Within PBE+D3(BJ), Te substituting for As (site 3 of 5) in In4GaAs5 (R3m) (1 in 20) (remark: doubtful: it includes the strain energy of another functional's geometry) is found to have an energy of substitution of 0.10 eV.
The (11-20) surface of InAlCTe (R3m) (3.9 Å film) was studied in DFT (PBEsol), where its surface energy per unit area equals 0.64 J/m².
Within DFT (PBEsol), Ni7PtGeSi3 (Pm) is found to have an electronic DOS in a window of about ±0.4 eV centered on the Fermi energy of 0.403 states/eV per atom.
The (100) surface of WGeSn (C2/m) (8.6 Å film) was studied in DFT (PBEsol), where its E_vac − EF equals 4.47 eV.
Within r2SCAN+rVV10, S substituting for Te (next to 6 Ge) in Sc2Ge2Te5 (P-3m1) (1 in 20) is found to have an a of 4.148 Å, a unit-cell parameter c of 17.01 Å, a mean distance between the dopant and its 6 nearest neighbours of 2.803 Å and a relative change in mean atomic volume of -1.483 %.
A neutral O vacancy (site 2 of 2) in silica (#70) (36-atom cell) was studied in DFT (PBE), where its computed maximum gap around the Fermi energy equals 5.580 eV and its computed HOMO-LUMO gap equals 5.580 eV. Experimentally, undoped SiO2 (amorphous, fused silica) has a band gap of 9.0 eV (298 K).
Si6 V1 W2(001) surface (#69) (6.8 Å film) was studied in DFT (PBE), where its average distance from each atom to its closest neighbor equals 2.517 Å, its vertical distance between the film's topmost and bottommost nuclei equals 4.624 Å and its smallest interatomic separation equals 2.495 Å.
An atomically thin sheet of Cu2 Se1 Te1 (#25) (3 layers) was studied in DFT-LDA, where its electronic DOS in a window of about ±0.2 eV centered on the Fermi energy equals 0.421 states/eV per atom.
N substituting for O (site 1 of 4) in Hf1 O8 Si3 (#5) (1 in 16) was studied in DFT (PBEsol), where its mean distance between the dopant and the closest atom equals 1.707 Å and its relative change in mean atomic volume equals 1.272 %.
Within PBE+D3, Bi1 Cu1(11-20) surface (#194) (8.7 Å film) is found to have a surface energy per unit area of 0.90 J/m².
Sn substituting for Sb in Al2 As1 Sb1 (#160) (1 in 7) was studied in DFT (r2SCAN), where its a equals 4.172 Å, its unit-cell parameter c equals 20.78 Å, its mean distance between the dopant and its 4 nearest neighbours equals 2.611 Å and its relative change in mean atomic volume equals -0.064 %.
Within revTPSS, Au substituting for Ni in CaMgNi4 (F-43m) (1 in 16) (remark: doubtful: it includes the strain energy of another functional's geometry) is found to have an energy of substitution of -0.56 eV.
Si4 Ta1 W1(010) surface (#65) (8.0 Å film) was studied in DFT (PBE), where its electronic DOS in a window of about ±0.2 eV centered on the Fermi energy equals 0.379 states/eV per atom.
Bi substituting for Ge in Ge3N4 (I-43d) (1 in 12) was studied in SCAN, where its maximum spin magnetic moment on a single atom equals 0.147 μB.
Within DFT (PBEsol), rock salt yttrium nitride(001) surface (12.1 Å film) is found to have an EA of 3.17 eV.
Within DFT (r2SCAN), a thin film exposing the (110) face of Ni1 Pd1 (about 8 Å thick ({100} on the underlying cubic axes)) is found to have a computed energy gap of 0.00 eV.